Simulation summary

Pd3S (space group Cmcm, no. 63), dilute limit of Rh doping | r²SCAN (remark: it replaces Pd; with a chemical potential of -0.06 eV for the replaced atom) | heat of solution from its element 0.26 eV
Al4FeMn (space group P4/mmm, no. 123), (1 0 1) surface plane, terminated by 2 Al over MnFe | r²SCAN | work function 4.33 eV